Calculated properties

When AgF₃H₂ (space group #15) is calculated with HSE, the calculated least direct gap is 4.35 eV. We ran r²SCAN on O₆SiW₂ (space group #8) and found that its calculated least direct gap is 1.10 eV. When CrNdOTe (space group #129) is calculated with HSE (remark: 4f levels left out), the calculated least direct gap is 1.85 eV. We ran HSEsol on K₂Na₇Sb₃ (space group #164) and found that its calculated least direct gap is 1.30 eV, its calculated band gap with spin-orbit coupling is 1.11 eV, its density is 3.07 g/cm³ and its energy above competing phases is 7 meV/atom. When GeS₂ (space group #112) is calculated with HSE, the calculated least direct gap is 3.93 eV, the density is 1.55 g/cm³ and the energy above competing phases is 23 meV/atom. Measurements on GeS2 (phase not stated) find a density of 2.94 g/cm³ (287 K). When BNO₃Y₂ (space group #156) is calculated with HSE, the calculated least direct gap is 4.59 eV. We ran HSE on F₆MoSc (space group #225) and found that its calculated least direct gap is 4.08 eV. When Ni2InAlO5 (space group C2/m) is calculated with r2SCAN+U, the calculated least direct gap is 1.75 eV.